Ta2O5 (ditantalum pentoxide) (space group Pmm2, no. 25), biaxially strained by +3% in the (001) plane | DFT (PBEsol) | maximum distance from Ta to its first-shell neighbors 2.558 Å | (001) out-of-plane strain -1.636 %